DFT results

Calculations on the reaction H2O(g) → O(surface) + H2(g) on 4H-SiC(0001), with one H on each top Si atom, after adsorbing 6.1 O per nm² (surface area of 0.98 nm² per cell) with rev-vdW-DF2//r2SCAN+rVV10 (remark: r2SCAN+rVV10 missed its lab check on metals; a rebuilt layer, which a real surface needn't reach; on the hexagonally stacked one of this polytype's two terraces; this coverage is unstable against its neighbours, or a lower structure was missed) yield a mean reaction energy (from zero up to this coverage) of -1.23 eV.
Calculations on the reaction SiF3I* → SiF3* + I* on Ni/Si-terminated NiSi(010) (axes b < a < c) with harmonic transition-state theory on r2SCAN+rVV10//rev-vdW-DF2 (remark: the same calculation in rev-vdW-DF2 missed its lab check on barriers) yield a log10 of the forward rate constant in s⁻¹ (200 °C) of 9.3, a log10 of the forward rate constant in s⁻¹ (300 °C) of 9.8, a log10 of the forward rate constant in s⁻¹ (400 °C) of 10.2, a log10 of the backward rate constant in s⁻¹ (300 °C, per site at unit coverages) of -3.1 and a log10 of the reaction probability per collision from the gas (300 °C) of -2.6.
Calculations on Y-doped, O-deficient tetragonal ZrO$_2$ (P42/nmc) with Y on 12.5% of cation sites and compensating vacancies on 3.12% of O sites (in-plane lattice fixed to the polar phase's (001) plane at +2% biaxial strain, most stable orientation of this phase, one Zr$_{28}$Y$_4$O$_{62}$ special quasirandom structure) with r2SCAN+rVV10 (remark: this method missed its lab check; the tetragonal cell is distorted, and is tetragonal only on average) yield a mean static permittivity (at fixed strain) of 31.1, a static permittivity normal to the film (at fixed strain, with its fourfold axis in the film's plane) of 34.8, a lowest principal static permittivity (at fixed strain) of 22.1, a middle principal static permittivity (at fixed strain) of 34.7 and a highest principal static permittivity (at fixed strain) of 36.6.
With rev-vdW-DF2, we obtain for Ti$_8$C$_5$ in No. 166 (remark: not checked against measurements) a harmonic enthalpy of formation at 298 K of -0.818 eV/atom.